According to rev-vdW-DF2//r2SCAN+rVV10, the reaction [C4H11O3Si]* + Mo(CO)6 → [C4H11O3Si]Mo(CO)5* + CO at a full inhibitor layer of butyltrihydroxysilane (bound by Si(nBu)(OH)3 → SiC4H11O3* + ½ H2; 5.6 per nm²), less one molecule per cell, on clean TiN(100) (1.78 nm² supercell) (remark: not checked against measurements; a higher saddle may lie on the way; a structure isn't fully relaxed; from a constrained structure, not a true saddle; its electronic state is in doubt) has a reaction barrier from the adsorbed state of 3.19 eV.
According to r2SCAN+rVV10, the reaction CoCp(CO)2 → Co(CO)2* + C5H5* (CoCp(CO)2 = dicarbonyl(cyclopentadienyl)cobalt) on amorphous HfO2 surface bearing 6.7 OH groups per nm² (1.19 nm² supercell) (remark: this method missed its lab check on barriers; a lower path may exist; one patch of a glass that a learned potential made; the saddle may be that of another motion) has a reaction barrier from the adsorbed state of 2.29 eV and a ΔETS (vs. separated reactants) of 1.28 eV.